Calculated properties

* NaNb3O8 (sodium triniobate) (Ibam), niobium-site tungsten (8-fold site), 1/6 substitution: DFT (LDA) (remark: doubtful: the moment doesn't fit the electron count, so bands are partly filled on this k-mesh) total spin moment m_s of the cell 0.779 μ_B, maximum site-projected spin moment 0.384 μ_B
* Ti4CoAg (P4/mmm), neutral silver-on-cobalt antisite defect, 24-site supercell: DFT (r2SCAN) average outward breathing displacement of the defect's nearest neighbours 0.101 Å, displacement d_max of the most displaced host atom 0.105 Å
* Sr2Au2Al (Fdd2): DFT (r2SCAN) mean atomic volume 26.7 Å³/atom
* NbMo2S2Se4 (Cm), sheet, 1 layer: rVV10 density of states N(E) averaged over approximately E_F ± 0.2 eV 0.518 states/eV per atom
* Zr8N3O2 (C2/m), (110) surface, 16.5 Å film: WC density of states N(E) averaged over approximately E_F ± 0.2 eV 0.622 states/eV per atom
* Ga5Al3Sb8 (Pm), aluminum-site boron (site 2 of 2), 1/6 substitution: DFT (r2SCAN) lattice parameter along the a axis 7.459 Å, unit cell dimension b 8.609 Å, length of lattice vector c 7.466 Å, average distance from the dopant site to its 4 nearest neighbors 2.369 Å, volumetric strain based on volume per atom -2.800 %
* Cu2AlTeSe2 (Cmc21), (100) surface plane, 11.8 Å thick layer: DFT-PBEsol E_vac − E_F 5.41 eV
* Ca3Ga4Si2 (C2/m): DFT (r2SCAN) density of states N(E) averaged over approximately E_F ± 0.2 eV 0.266 states/eV per atom
* TaTe2H (R3m), neutral hydrogen vacancy, 28-atom supercell, elemental reference states: r2SCAN+rVV10 (remark: doubtful: it includes the strain energy of another functional's geometry) defect formation energy 0.58 eV
* Ti2TaNbC4 (I4/mmm), neutral titanium vacancy, 32-atom supercell, elemental reference states: PET-MAD-S 1.6 (machine-learned potential) defect formation energy 6.59 eV
* TlHCl2 (P21/m), 2D sheet, 1L: r2SCAN+rVV10 computed bandgap 3.72 eV
* YMnFeSi2 (I-4m2), (100) surface plane, 7.7 Å thick layer: mBEEF magnetic moment per atom 0.94 Bohr magnetons per atom
* ReGa3 (P42/mnm), (100) surface plane, 16.2 Å thick layer: DFT-PBEsol E_vac − E_F 4.38 eV
* BaSbO3 (C2/m): DFT (r2SCAN) (remark: doubtful) electron band mass 0.27 m0
* Pb8Se3Te2S3 (P2/m): DFT (r2SCAN) computed bandgap 0.47 eV
* Ca6YSe8 (Fm-3m), neutral Se vacancy (5-fold site), 30-atom cell: DFT (r2SCAN) average outward breathing displacement of the defect's nearest neighbours 0.210 Å, displacement d_max of the most displaced host atom 0.335 Å
* AgZn2Ga (R3m), In substituting for Zn (site 1 of 2), 12.5% In: r2SCAN+D4 density of states N(E) averaged over approximately E_F ± 0.4 eV 0.295 states/eV per atom
* MnCu4Sn (Cm), neutral tin vacancy, 36-site supercell: DFT-PBEsol average outward breathing displacement of the defect's nearest neighbours -0.077 Å, displacement d_max of the most displaced host atom 0.268 Å
* LaYPS (R3m), (11-20) surface plane, 4.0 Å thick layer: DFT-PBEsol E_vac − E_F 2.60 eV
* BaNCOI (Pnma), (001) surface, 17.7 Å film: DFT-PBEsol conduction band minimum below the vacuum level 1.53 eV
* SnGeBi4Te8, 2D sheet: TASK conduction band minimum below the vacuum level 3.83 eV
* CaZnS2 (Pmmn): optB88-vdW+U hole effective mass (harmonic mean over directions) 0.549 m0
* MoPt (P4/mmm), (101) surface, 6.8 Å film: hybrid DFT (HSE06) (remark: doubtful: it includes the strain energy of another functional's geometry) surface energy per unit area 2.57 J m⁻²
* ScNiP (Pnma), (010) surface plane, 3.7 Å thick layer: DFT-PBEsol computed bandgap 0.00 eV
* Co2Ni3Al2 (C2/m): PET-OMat-S (machine-learned potential) G_H 72.44 GPa, Hill-averaged Young's modulus 190.5 GPa, ν_VRH 0.315, speed of sound (longitudinal, polycrystalline) 6.100 km/s, isotropic aggregate V_S 3.171 km/s, θ_D from the mean sound velocity 468.7 K
* Ti3Co2Li3 (P-62m): DFT (r2SCAN) (remark: doubtful) lattice parameter along the a axis 6.856 Å
* Nb4W3Mo4 (C2/m): HISS density of states N(E) averaged over approximately E_F ± 0.4 eV 0.441 states/eV per atom
* Ba8Pt3Pd2 (C2/m): PET-OMAD-S (machine-learned potential) heat of formation -0.48 eV per atom
* Sr2Ca3Zn2 (P-1), neutral calcium vacancy (4-fold site), 35-site supercell: DFT-PBEsol density of states N(E) averaged over approximately E_F ± 0.4 eV 1.148 states/eV per atom
* Rb2K2BeAs2 (R-3m): DFT (r2SCAN) computed minimum direct band gap 1.213 eV
* Mo7Ni (Im-3m), neutral nickel vacancy, 32-site supercell: DFT-PBEsol (remark: doubtful: the average over energy may be far from the value at the Fermi level itself, and can even change the other way) density of states N(E) averaged over approximately E_F ± 0.4 eV 0.874 states/eV per atom
* NbIrNi4 (F-43m), neutral nickel vacancy, 24-site supercell: hybrid DFT (HSE06) (remark: doubtful) total spin moment m_s of the cell 12.04 μ_B